{"formula": "K2PaF7", "sg": "C2/c", "xc": "r2SCAN meta-GGA", "mean phonon frequency (K) [cm-1]": 122, "mean phonon frequency (Pa) [cm-1]": 145, "mean phonon frequency (F) [cm-1]": 269}
{"formula": "orthorhombic Na2LiGaAs2", "sg": "#64", "xc": "r2SCAN meta-GGA", "mean phonon frequency (Na) [cm-1]": 139, "mean phonon frequency (Li) [cm-1]": 341, "mean phonon frequency (Ga) [cm-1]": 160, "mean phonon frequency (As) [cm-1]": 142}
{"formula": "cubic SrB6", "sg": "#221", "xc": "r2SCAN meta-GGA", "mean phonon frequency (Sr) [cm-1]": 122, "mean phonon frequency (B) [cm-1]": 696}
{"formula": "monoclinic V3WSe8", "sg": "#8", "xc": "r2SCAN+rVV10", "mean phonon frequency [cm-1]": 191, "Debye temperature of the mean phonon frequency [K]": 367, "widest phonon gap [cm-1]": 11, "zero point energy [meV/atom]": 35.5, "isochoric specific heat at 298 K [J/(g K)]": 0.285}
{"formula": "monoclinic Sr2ZnSbP", "sg": "#11", "xc": "r2SCAN+rVV10", "mean phonon frequency (Sr) [cm-1]": 106, "mean phonon frequency (Zn) [cm-1]": 140, "mean phonon frequency (Sb) [cm-1]": 97, "mean phonon frequency (P) [cm-1]": 248}
{"formula": "LiNbO3-type ZnSnO3", "sg": "#161", "xc": "r2SCAN meta-GGA", "mean phonon frequency (Zn) [cm-1]": 175, "mean phonon frequency (Sn) [cm-1]": 212, "mean phonon frequency (O) [cm-1]": 447}
{"formula": "tetragonal Zr2RuPtSb2", "sg": "#122", "xc": "r2SCAN meta-GGA", "mean phonon frequency (Zr) [cm-1]": 182, "mean phonon frequency (Ru) [cm-1]": 181, "mean phonon frequency (Pt) [cm-1]": 116, "mean phonon frequency (Sb) [cm-1]": 150}
{"formula": "hexagonal CuF3", "sg": "#182", "xc": "r2SCAN meta-GGA", "mean phonon frequency (Cu) [cm-1]": 279, "mean phonon frequency (F) [cm-1]": 329}